1. hydroxylated m-HfO2(-111) surface with terminal OH, bridging OH and H2O coverages of 2.3, 2.3 and 2.3 nm⁻², surface O atom (bonded to O and 3 Hf; 2.4 Å below the adsorbate-free surface's top heavy atom; one of 2 alike) beside reacted F2 (split into 2 × F (on Hf)), coverage 0.76 per nm²: HSE06 ΔSCF on r2SCAN+rVV10 geometries (remark: its lab check passed, but had no case like this; other products may be lower; less sure, as electrons probably drifted into a level that the hole pulls down) O 1s core-level binding energy (CLBE, from the surface's pre-adsorption vacuum level, aligned to one measured peak) 537.09 eV, O 1s binding energy shift relative to the substrate peak 2.37 eV